DFT results

| Formula | Space group | System | Theory | Remark | Result |
|---|---|---|---|---|---|
| CoNiTi2O6 | R3 | - | PBE | - | lattice parameter a 5.076 Å; unit-cell parameter c 13.89 Å; ρ 4.972 g/cc; mean nearest-neighbour (NN) spacing 1.919 Å |
| W2Mo2Ge3Si5 | Pm | - | r2SCAN | - | lattice parameter a 4.591 Å; cell length b 4.599 Å; unit-cell parameter c 7.968 Å; ρ 9.058 g/cc; mean nearest-neighbour (NN) spacing 2.593 Å; lattice angle β of the conventional cell 90.13 degrees |
| K5AgS3 | P-62m | +1.5% (0001) biaxial strain | PBEsol | - | lattice parameter a 8.589 Å; unit-cell parameter c 4.649 Å; ρ 2.233 g/cc; mean nearest-neighbour (NN) spacing 2.872 Å; smallest first-neighbour distance of potassium 3.065 Å; distance from K to its farthest first-shell neighbor 3.334 Å |
| iron palladium (FePd) | Pm-3m | - | PBE | not the ground state | lattice parameter a 3.049 Å; ρ 9.510 g/cc; mean nearest-neighbour (NN) spacing 2.640 Å |